Compound  Symmetry  Theory  Density [g/cm³]  Mean distance to the nearest neighbour [Å]  Lattice constant a [Å]  Lattice constant b [Å]  Lattice constant c [Å]  Mean distance from Ag to its 12 nearest neighbours [Å]
Mg₂AgPd₃Zn₂  Fmmm, orthorhombic  PBEsol  8.472  2.704  7.061  8.192  8.220  2.771